Simulation summary

Task: estimate the r2SCAN result for the Ti_Rh-N_i pair in Rh [Fm-3m] (cell with 108 lattice sites, defect–defect distance 4.26 Å, 1 bridging host atom, N 6-fold coordinated to Rh).
Answer: minimum N-Rh distance 2.00 Å